Computed values

Q: What does DFT-HSE06 give for B$_2$CS (space group I-42d, tetragonal)?
A: The calculated minimum direct energy gap is 2.213 eV and the directionally averaged hole effective mass (harmonic mean) is 0.326 mₑ.

Q: What does HSEsol give for a (010)-oriented surface of ordered In$_{0.75}$Ga$_{0.25}$P$_{0.25}$As$_{0.75}$ (space group Cm, monoclinic) (4.2 Å film)?
A: The calculated minimum direct energy gap is 2.414 eV.

Q: What does TASK give for an isolated sheet of Pt$_3$TiTeSe$_7$ (space group Cm, monoclinic) (1 layer)?
A: The calculated minimum direct energy gap is 1.240 eV.

Measurements on CdTe (zinc blende, F-43m) find a band gap of 1.5 eV.
Task: estimate the DFT-HSE06 result for CdTe (space group Pmmn, orthorhombic).
Answer: calculated minimum direct energy gap 1.562 eV

Task: estimate the DFT-HSE06 result for a (110)-oriented surface of La$_3$AgO$_6$ (space group P2/m, monoclinic) (12.7 Å film).
Answer: calculated minimum direct energy gap 2.492 eV

Task: estimate the DFT-r2SCAN result for a (100)-oriented surface of perovskite-type CdGeO$_3$ (10.6 Å film).
Answer: calculated minimum direct energy gap 1.718 eV

Task: estimate the DFT-PBEsol result for a (11-20)-oriented surface of CaZnSi (space group P6$_3$/mmc, hexagonal) (10.4 Å film) (remark: doubtful: the gap is so narrow that the bands may be crossed or inverted).
Answer: calculated minimum direct energy gap 0.307 eV

Q: What does DFT-HSE06 give for a (010)-oriented surface of Mg$_2$ZnO$_3$ (space group Ama2, orthorhombic) (7.9 Å film)?
A: The calculated minimum direct energy gap is 3.927 eV.

Q: What does rSCAN give for a (110)-oriented surface of ordered MgS$_{0.5}$Se$_{0.5}$ (space group I-42d, tetragonal) (6.1 Å film)?
A: The calculated minimum direct energy gap is 3.287 eV.

Task: estimate the DFT-r2SCAN result for a (11-20)-oriented surface of Sr$_2$SbBr (space group R-3m, rhombohedral) (4.7 Å film).
Answer: calculated minimum direct energy gap 1.551 eV

Q: What does LAK give for ordered BaS$_{0.2}$Se$_{0.8}$ (space group Immm, orthorhombic)?
A: The calculated minimum direct energy gap is 2.582 eV.

Q: What does DFT-HSE06 give for a (11-20)-oriented surface of ordered CdSe$_{0.75}$Te$_{0.25}$ (space group R3m, rhombohedral) (8.7 Å film)?
A: The calculated minimum direct energy gap is 2.132 eV.

Task: estimate the DFT-PBEsol result for the (11-20) surface of Hg2Zn3Se3Te2 (space group R3m) (6.3 Å film).
Answer: calculated minimum direct energy gap 1.246 eV

Task: estimate the DFT-PBEsol result for a (100)-oriented surface of Na$_2$CdSiSe$_4$ (space group I-42m, tetragonal) (11.2 Å film).
Answer: calculated minimum direct energy gap 2.116 eV

Q: What does r2SCAN+D3(BJ)-ATM give for a (010)-oriented surface of Ga$_4$BNP$_4$ (space group Cm, monoclinic) (7.2 Å film)?
A: The calculated minimum direct energy gap is 1.411 eV.

Task: estimate the r2SCAN+D3(BJ) result for ordered W$_{0.4}$Mo$_{0.6}$S$_{1.8}$Se$_{0.2}$ (space group Cm, monoclinic).
Answer: calculated minimum direct energy gap 1.631 eV